Simulation summary

Calculations on a substitutional Si impurity at the Ti site in hexagonal Ti2AlC [P6_3/mmc] with r2SCAN (remark: not checked against measurements) yield a solution energy of Si relative to bulk Si and bulk Ti of 2.99 eV. With r2SCAN+rVV10, we obtain for one Kr atom in Si32P4O74 model of phosphosilicate glass with one phosphorus atom per eight silicon atoms (lowest-energy solute site in one amorphous cell, centred 3.26 Å from the nearest atom of the solute-free host, minimum solute–host separation r(Kr–O) = 3.29 Å) (remark: not checked against measurements; the glass is a bond-switching model) an energy of solution from the gas phase (negative if energetically favourable) of -0.33 eV and a ΔZPE of dissolution of 0.01 eV. Calculations on Cu on Ni's site in NiAl [Pm-3m] (rich limits set by the pure elements or spontaneous vacancies, ignoring other compounds) with r2SCAN (remark: not checked against measurements) yield a Cu impurity formation energy in the Ni-rich limit, referenced to bulk Cu of 0.76 eV and a Cu impurity formation energy in the Al-rich limit, referenced to bulk Cu of -0.30 eV. With rev-vdW-DF2 on r2SCAN+rVV10 geometries, we obtain for one H2 molecule in a-SiO2 (normal density, bond-switching model) (lowest-energy solute site in one amorphous cell, centred 3.09 Å from the nearest atom of the solute-free host, minimum solute–host separation r(H–O) = 2.74 Å) (remark: not checked against measurements; the glass is a bond-switching model) an energy of solution from the gas phase (negative if energetically favourable) of -0.15 eV. With DD-PBE0 on r2SCAN geometries, we obtain for an extra Sb atom in hydrogenated amorphous silicon nitride (SiN:H) with 20% H (charge 0, mean over cells' lowest sites) (remark: not checked against measurements; the glass is a bond-switching model) a solution energy with a gas-phase Sb atom as reference of -0.50 eV. Calculations on interstitial O in TiSi2 [Fddd] (most stable site, O taken from O2 gas) with PBEsol on rescaled r2SCAN geometries (remark: not checked against measurements) yield an energy of solution ΔE_sol (ZPE not included) of -1.04 eV and an E_sol incl. r2SCAN ZPE of -1.00 eV. Calculations on Al on N's site in VN [P-6m2] (rich limits set by the pure elements or spontaneous vacancies, ignoring other compounds) with PBEsol on r2SCAN geometries (remark: not checked against measurements; a structure wasn't relaxed in its final electronic state) yield an Al impurity formation energy in the V-rich limit, referenced to bulk Al of 6.91 eV and an Al impurity formation energy in the N-rich limit, referenced to bulk Al of 9.67 eV. Calculations on a substitutional Li impurity at the Zr site in cubic zirconium mononitride (ZrN) [Fm-3m] with PBEsol on r2SCAN geometries (remark: not checked against measurements) yield a solution energy of Li relative to bulk Li and bulk Zr of 1.60 eV. With r2SCAN on r2SCAN+rVV10 geometries, we obtain for one CO molecule in Si27C18O45H54 model of organosilicate glass (SiCOH) with a methyl-to-silicon ratio of 2:3 (lowest-energy solute site in one amorphous cell, centred 3.08 Å from the nearest atom of the solute-free host, minimum solute–host separation r(O–H) = 2.95 Å) (remark: not checked against measurements; the glass is a bond-switching model) an energy of solution from the gas phase (negative if energetically favourable) of -0.07 eV. Calculations on one Ar atom in non-crystalline Ta2O5 (lowest-energy solute site in one amorphous cell, centred 2.82 Å from the nearest atom of the solute-free host, minimum solute–host separation r(Ar–O) = 2.92 Å) with r2SCAN on r2SCAN+rVV10 geometries (remark: not checked against measurements; a learned potential made the glass) yield an energy of solution from the gas phase (negative if energetically favourable) of 0.24 eV. Calculations on F trapped at a vacancy in W [Pm-3n] (the lowest of the inequivalent W sites, F next to 3 W, including the vacancy's formation, F taken from HF with release of H2) with RPBE on rescaled r2SCAN geometries (remark: not checked against measurements) yield an energy of solution ΔE_sol (ZPE not included) of 5.40 eV and an E_sol incl. r2SCAN ZPE of 5.35 eV. With r2SCAN, we obtain for interstitially incorporated Cu in amorphous Ni50Zr50 (initially placed in the largest voids and relaxed, averaged over sites) (remark: not checked against measurements; a learned potential made the glass) a solution energy relative to bulk Cu of 0.15 eV and an E_sol at the saddle point of the easiest hop, referenced to bulk Cu of 0.87 eV. Calculations on S trapped at a vacancy of Al in RuAl [Pm-3m] (S next to 8 Ru and 6 Al, including the vacancy's formation, S taken from S2 gas, removed Al referred to the pure element) with PBEsol on rescaled r2SCAN geometries (remark: not checked against measurements) yield an energy of solution ΔE_sol (ZPE not included) of 0.19 eV and an E_sol incl. r2SCAN ZPE of 0.21 eV. Calculations on a substitutional Zn impurity at the Cu site in tetragonal copper dialuminide (CuAl2) [I4/mcm] (rich limits from the elemental reference phases or the onset of spontaneous vacancy formation, neglecting secondary compound phases) with PBEsol on r2SCAN geometries (remark: not checked against measurements) yield a Zn impurity formation energy in the Cu-rich limit, referenced to bulk Zn of 0.57 eV and a Zn impurity formation energy in the Al-rich limit, referenced to bulk Zn of 0.05 eV. Calculations on interstitially incorporated B in amorphous TiN (initially placed in the largest voids and relaxed, averaged over sites) with r2SCAN (remark: not checked against measurements; a learned potential made the glass) yield a solution energy relative to bulk B of 0.52 eV. Calculations on one triplet O2 molecule in non-crystalline Si2N2O (at the minimum-energy site of one simulation cell, centre 2.42 Å from the closest atom of the guest-free glass, closest contact O···O = 2.54 Å) with rev-vdW-DF2 on r2SCAN+rVV10 geometries (remark: not checked against measurements; a learned potential made the glass; the search can miss sites where the gas takes an electron or reacts) yield an energy of solution from the gas phase (negative if energetically favourable) of 0.45 eV. Calculations on Pt on C's site in TaC [Fm-3m] with PBEsol on r2SCAN geometries (remark: not checked against measurements) yield a Pt impurity formation energy, referenced to bulk Pt and diamond of 4.15 eV. Calculations on a substitutional Ni impurity at the Ta site in tetragonal TiTaN2 [I4_1/amd] (atomically ordered alloy) with PBEsol on r2SCAN geometries (remark: not checked against measurements) yield a solution energy of Ni relative to bulk Ni and bulk Ta of 2.48 eV. With r2SCAN+rVV10, we obtain for one CO2 molecule in hydrogenated amorphous Si network (H12Si108) in which 10% of the atoms are H (lowest-energy solute site in one amorphous cell, centred 2.16 Å from the nearest atom of the solute-free host, minimum solute–host separation r(C–H) = 2.29 Å) (remark: not checked against measurements; a learned potential made the glass; for the intact gas, which may also react with the glass) an energy of solution from the gas phase (negative if energetically favourable) of -0.13 eV and a ΔZPE of dissolution of 0.02 eV. Calculations on one CH4 molecule in amorphous Si28B24N54C8H10 cell representing SiBCN with 8 at.% H (at the minimum-energy site of one simulation cell, centre 3.09 Å from the closest atom of the guest-free glass, closest contact H···H = 2.58 Å) with PBE0-D3(BJ) on r2SCAN+rVV10 geometries (remark: not checked against measurements; the glass is a bond-switching model; for the intact gas, which may also react with the glass) yield an energy of solution from the gas phase (negative if energetically favourable) of -0.46 eV. Calculations on interstitially incorporated Mo in amorphous Ta50N32O18 (initially placed in the largest voids and relaxed, averaged over sites) with r2SCAN (remark: not checked against measurements; a learned potential made the glass; the glass settled further at some sites) yield a solution energy relative to bulk Mo of 1.06 eV. With r2SCAN, we obtain for a substitutional Ru impurity at the N site in cubic hafnium mononitride (HfN) [Fm-3m] (remark: not checked against measurements) a solution energy of Ru relative to bulk Ru and N2 of 7.39 eV.